Computed values

When the reaction [C4H12NSi]* + CoCp(CO)2 → [C4H12NSi]Co(C5H5)(CO)* + CO (CoCp(CO)2 = dicarbonyl(cyclopentadienyl)cobalt) at a full inhibitor layer of bis(dimethylamino)dimethylsilane (bound by SiMe2(NMe2)2 + H* → SiC4H12N* + C2H7N; 2.1 per nm²) on amorphous SiO2 surface with an OH density of 4.1 nm⁻² (1.45 nm² cell) is calculated with HSE06-D3(BJ)//r²SCAN+rVV10 (remark: not checked against measurements; its electronic state is in doubt; one patch of a glass that a learned potential made; the slab has a lower form), the ETS − E(separated reactants) is 1.46 eV and the barrier height measured from the adsorbed state is 2.12 eV.
We ran rev-vdW-DF2//r²SCAN+rVV10 on the reaction O-[C3H9Si]* + MoO2Cl2 → O-MoOCl2(O[C3H9Si])* at a full inhibitor layer of (dimethylamino)trimethylsilane (bound by SiMe3(NMe2) + H* → SiC3H9* + C2H7N; 3.3 per nm²), less one molecule per cell, on Si0.5Ge0.5(100), with OH on each dimer's Si and H on its Ge, on alternate sides of the row (1.22 nm² cell) (remark: not checked against measurements; one random arrangement of the alloy) and found that its ETS − E(separated reactants) is 0.97 eV, its barrier height measured from the adsorbed state is 1.63 eV and its energy change of reaction from isolated reactants to adsorbed products is -0.24 eV.
When the reaction Ru(tmm)(CO)3 → Ru(tmm)(CO)2* + CO* (Ru(tmm)(CO)3 = tricarbonyl(trimethylenemethane)ruthenium) at a full inhibitor layer of imidazole (bound by imidazole → C3H3N2* + ½ H2; 4.4 per nm²) on clean (0001) facet of Ru (1.57 nm² cell) is calculated with rev-vdW-DF2//r²SCAN+rVV10 (remark: not checked against measurements; a spectator ligand has slipped on or left its metal; the inhibitors move aside, over an unknown barrier), the ETS − E(separated reactants) is 1.97 eV, the barrier height measured from the adsorbed state is 2.55 eV and the change in transition-state energy on inhibition, inhibited minus uninhibited, most favourable site on each surface is 5.31 eV.
We ran rev-vdW-DF2//r²SCAN+rVV10 on the reaction Ru(tmm)(CO)3 → Ru(tmm)(CO)2* + CO (Ru(tmm)(CO)3 = tricarbonyl(trimethylenemethane)ruthenium) at a full inhibitor layer of aniline (bound by aniline + OH* → C6H6N* + H2O; 3.6 per nm²) on w-CoO(0001) with a bridging OH density of 5.7 × 10¹⁴ cm⁻² (Co native oxide model) (1.40 nm² cell) (remark: not checked against measurements; from a constrained structure, not a true saddle; this method nearly closes the oxide's gap) and found that its ETS − E(separated reactants) is 1.91 eV, its barrier height measured from the adsorbed state is 2.47 eV and its change in transition-state energy on inhibition, inhibited minus uninhibited, most favourable site on each surface is 1.00 eV.
We ran r²SCAN+rVV10 on the reaction MoO2Br2 → MoO2Br2* (between the inhibitors) at a full inhibitor layer of butanethiol (bound by BuSH → C4H9S* + ½ H2; 6.1 per nm²), less one molecule per cell, on bare W(110) (1.48 nm² cell) (remark: not checked against measurements; the inhibitors move aside, over an unknown barrier; the reference layer relaxed to a lower form; the top may be a constrained point on the way into the layer) and found that its ETS − E(separated reactants) is -0.55 eV.
When the reaction [C2H5O]* + MoCl5 → Cl* + [C2H5O]MoCl4* at a full inhibitor layer of ethanol (bound by EtOH → C2H5O* + ½ H2; 5.4 per nm²) on clean (0001) facet of Co (1.47 nm² cell) is calculated with optB88-vdW//r²SCAN+rVV10 (remark: not checked against measurements; its electronic state is in doubt; the top may be a constrained point on the way into the layer), the ETS − E(separated reactants) is -1.24 eV.
We ran optB88-vdW//r²SCAN+rVV10 on the reaction Ta(NMe2)5 → Ta(NMe2)4* + NMe2* (Ta(NMe2)5 = pentakis(dimethylamido)tantalum) at a full inhibitor layer of aniline (bound by aniline → C6H6N* + ½ H2; 3.9 per nm²) on distorted cubic TaN(100), bare (1.54 nm² cell) (remark: not checked against measurements; a structure isn't fully relaxed; from a constrained structure, not a true saddle; its electronic state is in doubt; the ideal slab's distortion is peculiar to this cell) and found that its ETS − E(separated reactants) is 5.74 eV, its barrier height measured from the adsorbed state is 6.65 eV and its change in transition-state energy on inhibition, inhibited minus uninhibited, most favourable site on each surface is 8.08 eV.
We ran r²SCAN+rVV10 on the reaction N-H* + MoCp2H2 → N-MoH2(C5H5)* + CpH (MoCp2H2 = bis(cyclopentadienyl)dihydridomolybdenum) at a full inhibitor layer of acetic acid (bound by AcOH + NH2* → C2H3O2* + NH3; 4.3 per nm²) on a-Si3N4 with 4.3 NH2/nm² and 4.3 NH/nm² (1.16 nm² cell) (remark: not checked against measurements; from a constrained structure, not a true saddle; its edge-sharing tetrahedra may be unusually reactive; one patch of a glass that a learned potential made; the slab has a lower form) and found that its ETS − E(separated reactants) is 2.57 eV, its barrier height measured from the adsorbed state is 3.40 eV and its change in transition-state energy on inhibition, inhibited minus uninhibited, most favourable site on each surface is 1.17 eV.